| crystal | system | method | remark | result |
|---|---|---|---|---|
| gas-phase dissociative electron attachment e⁻ + Ni(CNMe) → Ni⁻ + CNMe | CNMe: methyl isocyanide | B2GP-PLYP-D3(BJ)//ωB97X-D3(BJ) | not checked against measurements; the double hybrid and the other functionals disagree | 0 K thermochemical threshold energy 1.61 eV |
| amorphous In-Ga-Zn-O (In:Ga:Zn = 5:1:3) | O atom (neighbours Ga at 1.86 Å (which has 4 O), Zn at 1.93 Å (4 O), In at 2.03 Å (6 O); 3.53 Å from the defect) at interstitial H (charge -1; as H on metal; nearest metals Zn at 1.7 Å, Ga at 1.7 Å, Zn at 2.8 Å, Zn at 2.9 Å and Ga at 3.1 Å) | HSE06 on r2SCAN geometries | such values missed their lab check; a learned potential made the glass; usually not the lowest form at this charge; includes a lasting rearrangement of the glass | ¹⁷O C_Q 5.40 MHz; quadrupolar asymmetry parameter ηQ 0.39 |
| the fcc Rh(111) / 4 atomic planes of bcc Ta(110) / fcc Rh(111) junction | listed from the bottom up, matched at 11:9:11 surface cells, strained by up to 0.4%, each crystal's close-packed rows turned from the last one's by 5° then 5°, the two leads aligned | r2SCAN | an idealized interface | layer spacing where the tantalum meets the upper rhodium 2.21 Å; smallest Ta–Rh nearest-neighbor distance at the interface with the upper Rh 2.59 Å |
| clean Ru(0001) | surface Ru atom (bonded to 9 Ru, and to 2 C of the adsorbate; 0.1 Å above the adsorbate-free surface's top heavy atom; one of 2 alike) beside intact adsorbed thiophene, coverage 0.99 per nm² | r2SCAN ΔSCF on r2SCAN+rVV10 geometries | its lab check passed, but had no case like this; at best metastable, as a reacted form is lower | binding energy of the Ru 3d5/2 photoemission line (zero at the Fermi level, calibrated using one measured line) 279.71 eV; ruthenium 3d5/2 core-electron binding energy shift (ΔCEBE) from the same level in the substrate -0.29 eV; initial-state contribution to the substrate-referenced ruthenium 3d5/2 binding-energy shift -0.33 eV; Ru 3d5/2 final-state shift vs. the substrate line 0.04 eV |
| amorphous-like RuO2 layer on Ru(0001) with 3.8 surface OH per nm² (modelling Ru's native oxide) | MoCl5 adsorbed, 1.57 nm² cell, gas at 10 Pa | transition-state theory on optB88-vdW//r2SCAN+rVV10 | not checked against measurements; includes a change of the surface's moments; includes a rearrangement of the surface; its electronic state is in doubt; one patch of a glass that a learned potential made | log10 of the equilibrium fractional coverage by the intact molecule at 250 °C, ignoring reactions 0.0 |
| substitutional Cl on the O site in amorphous In-Zn-O (In:Zn = 2:1) | at an O site originally bonded to In at 2.07 Å, In at 2.15 Å, In at 2.23 Å, In at 2.52 Å | HSE06 | a learned potential made the glass; not checked against measurements; one site in one model; the ion has left its site, so it's more like an interstitial near a neutral vacancy; includes a lasting rearrangement of the glass | E_CBM - E(+/-) -0.97 eV |
| a free-standing (-101) film of 8 cation layers cut from monoclinic (P21/c) Hf0.5Zr0.5O2 | Hf and Zr in alternate planes, with 1 NH3 taken up on each face per 35 Å² cell | one-shot HSE06 on r2SCAN+rVV10 orbitals and geometries | not checked against measurements; the lowest empty level may be a vacuum state; sensitive to the arrangement of H; the k-mesh can miss a band edge | electron affinity averaged over both surfaces 0.65 eV; computed band gap (counting any surface states) 4.50 eV |
| A15 V3Co | r2SCAN structure | PBEsol | - | ⟨vF⟩ 3.11 ×10⁵ m/s |